Calculated properties

Al5Mg4 (P63/mmc) / r2SCAN / unscreened plasma energy of free electrons: 5.54 eV / least unscreened plasma energy over polarisations: 4.42 eV / lowest plasmon: 13.08 eV / plasmonic quality −ε1/ε2 at 633 nm: 0.97 / sunlight absorbed by an opaque piece: 22 % / daylight through a 10 nm film: 14 %
Ni12Ge3Sb (P4/mmm) / r2SCAN / unscreened plasma energy of free electrons: 2.24 eV / least unscreened plasma energy over polarisations: 1.91 eV / lowest plasmon: 18.22 eV / plasmonic quality −ε1/ε2 at 633 nm: 0.58 / sunlight absorbed by an opaque piece: 35 % / daylight through a 10 nm film: 22 %
Ga4Rh2Mg3 (C2/m) / r2SCAN / unscreened plasma energy of free electrons: 5.87 eV / least unscreened plasma energy over polarisations: 4.55 eV / lowest plasmon: 14.82 eV / plasmonic quality −ε1/ε2 at 633 nm: 0.24 / sunlight absorbed by an opaque piece: 39 % / daylight through a 10 nm film: 33 %
Rh5NbZr6 (Immm) / r2SCAN / unscreened plasma energy of free electrons: 3.67 eV / least unscreened plasma energy over polarisations: 3.22 eV / lowest plasmon: 11.71 eV / plasmonic quality −ε1/ε2 at 633 nm: 0.26 / sunlight absorbed by an opaque piece: 37 % / daylight through a 10 nm film: 22 %